DFT results

| Compound | Case | Functional | Remark | Result |
|---|---|---|---|---|
| clean Ru(0001) | (1,3-cyclohexadiene)(p-cymene)ruthenium adsorbed on a full inhibitor layer of acetic acid (bound by AcOH → C2H3O2* + ½ H2; 7.6 per nm²), in-plane cell area 1.57 nm², pressure of the gas 10 Pa | transition-state theory on r²SCAN+rVV10 | not checked against measurements; with estimated vibrations | log10 of the equilibrium fractional coverage by the intact molecule at 250 °C, ignoring reactions -10.3 |
| a-SiO2 slab with 4.1 surface OH per nm² | RuO4 adsorbed on a full inhibitor layer of butylphosphonic acid (bound by BuPO3H2 + OH* → PC4H10O3* + H2O; 3.4 per nm²), less one molecule per cell,, in-plane cell area 1.45 nm², pressure of the gas 10 Pa | transition-state theory on HSE06-D3(BJ)//r²SCAN+rVV10 | not checked against measurements; one patch of a glass that a learned potential made; the slab has a lower form; with estimated vibrations | log10 of the equilibrium fractional coverage by the intact molecule at 250 °C, ignoring reactions -5.6 |
| clean a-Al2O3 surface | bis(ethylcyclopentadienyl)ruthenium adsorbed on a full inhibitor layer of (dimethylamino)trimethylsilane (bound by SiMe3(NMe2) → SiC4H12N* + CH3*; 0.9 per nm²), in-plane cell area 1.11 nm², pressure of the gas 10 Pa | transition-state theory on optB88-vdW//r²SCAN+rVV10 | not checked against measurements; one patch of a glass that a learned potential made; with estimated vibrations | log10 of the equilibrium fractional coverage by the intact molecule at 250 °C, ignoring reactions -0.6 |
| a-HfO2 slab with 6.7 surface OH per nm² | MoO2Cl2 adsorbed on a full inhibitor layer of ethanol (bound by EtOH + OH* → C2H5O* + H2O; 5.9 per nm²), in-plane cell area 1.19 nm², pressure of the gas 10 Pa | transition-state theory on optB88-vdW//r²SCAN+rVV10 | not checked against measurements; one patch of a glass that a learned potential made; with estimated vibrations | log10 of the equilibrium fractional coverage by the intact molecule at 400 °C, ignoring reactions -8.2 |
| clean W(110) | dicarbonyl(methylcyclopentadienyl)(nitrosyl)molybdenum adsorbed on a full inhibitor layer of acetylacetone (enol) (bound by Hacac → C5H7O2* + ½ H2; 2.7 per nm²), in-plane cell area 1.48 nm², pressure of the gas 10 Pa | transition-state theory on rev-vdW-DF2//r²SCAN+rVV10 | not checked against measurements; with estimated vibrations | log10 of the equilibrium fractional coverage by the intact molecule at 250 °C, ignoring reactions -10.0 |
| bare Co(0001) | tetrakis(dimethylamido)hafnium adsorbed on a full inhibitor layer of bis(dimethylamino)dimethylsilane (bound by SiMe2(NMe2)2 → SiC6H17N2* + ½ H2; 0.7 per nm²), 1.47 nm² cell, gas at 10 Pa | transition-state theory on r²SCAN+rVV10 | not checked against measurements; the inhibitors move aside, over an unknown barrier; with estimated vibrations | log10 of the equilibrium fractional coverage by the intact molecule at 250 °C, ignoring reactions -1.2 |
| amorphous Si3N4 with 4.3 NH2 and 4.3 NH per nm² | trimethylaluminium adsorbed, 1.16 nm² cell, gas at 10 Pa | transition-state theory on rev-vdW-DF2//r²SCAN+rVV10 | not checked against measurements; one patch of a glass that a learned potential made; the slab has a lower form | log10 of the equilibrium fractional coverage by the intact molecule at 250 °C, ignoring reactions -1.5 |
| a-TiO2 slab with 4.1 surface OH per nm² | bis(ethylcyclopentadienyl)ruthenium adsorbed, in-plane cell area 1.46 nm², pressure of the gas 10 Pa | transition-state theory on r²SCAN+rVV10 | not checked against measurements; one patch of a glass that a learned potential made | log10 of the equilibrium fractional coverage by the intact molecule at 250 °C, ignoring reactions -2.4 |
| amorphous WO3 with 4.1 OH per nm² (a model of tungsten's native oxide) | bis(ethylcyclopentadienyl)ruthenium adsorbed, 1.46 nm² cell, gas at 10 Pa | transition-state theory on HSE06-D3(BJ)//r²SCAN+rVV10 | not checked against measurements; one patch of a glass that a learned potential made | log10 of the equilibrium fractional coverage by the intact molecule at 250 °C, ignoring reactions -2.8 |
| clean Mo(110) | H2 adsorbed on a full inhibitor layer of acetic acid (bound by AcOH → C2H3O* + O* + ½ H2; 3.9 per nm²), in-plane cell area 1.54 nm², pressure of the gas 10 Pa | transition-state theory on rev-vdW-DF2//r²SCAN+rVV10 | r2SCAN+rVV10 missed its lab check on layers' densities and losses | log10 of the equilibrium fractional coverage by the intact molecule at 250 °C, ignoring reactions -7.4 |
| Cl-capped silicon (100)-(2×1) surface, one Cl on each atom of the dimers | SiCl4 adsorbed, in-plane cell area 1.18 nm², pressure of the gas 10 Pa | transition-state theory on optB88-vdW//r²SCAN+rVV10 | not checked against measurements | log10 of the equilibrium fractional coverage by the intact molecule at 250 °C, ignoring reactions -8.7 |
| clean Cu(111) | RuO4 adsorbed on a full inhibitor layer of butylphosphonic acid (bound by BuPO3H2 → PC4H10O3* + ½ H2; 5.4 per nm²), less one molecule per cell,, in-plane cell area 1.48 nm², pressure of the gas 10 Pa | transition-state theory on r²SCAN+rVV10 | not checked against measurements; it binds more strongly between the inhibitors; the adsorbed precursor is ionized, so this holds only at about one per cell; the reference layer relaxed to a lower form; with estimated vibrations | log10 of the equilibrium fractional coverage by the intact molecule at 250 °C, ignoring reactions -3.8 |
| bare TiN(100) | bis(tert-butylimido)bis(dimethylamido)molybdenum adsorbed on a full inhibitor layer of trimethoxy(propyl)silane (bound by Si(nPr)(OMe)3 → SiC5H13O2* + CH3O*; 1.7 per nm²), 1.78 nm² cell, gas at 10 Pa | transition-state theory on r²SCAN+rVV10 | not checked against measurements; its electronic state is in doubt; with estimated vibrations | log10 of the equilibrium fractional coverage by the intact molecule at 250 °C, ignoring reactions -9.8 |
| amorphous MoO3 with an OH density of 4.1 nm⁻², as a model of native Mo oxide | tetrakis(dimethylamido)hafnium adsorbed on a full inhibitor layer of acetic acid (bound by AcOH + OH* → C2H3O2* + H2O; 4.1 per nm²), in-plane cell area 1.46 nm², pressure of the gas 10 Pa | transition-state theory on optB88-vdW//r²SCAN+rVV10 | not checked against measurements; a structure isn't fully relaxed; includes a rearrangement of the surface; one patch of a glass that a learned potential made; the reference layer relaxed to a lower form; with estimated vibrations | log10 of the equilibrium fractional coverage by the intact molecule at 250 °C, ignoring reactions -2.6 |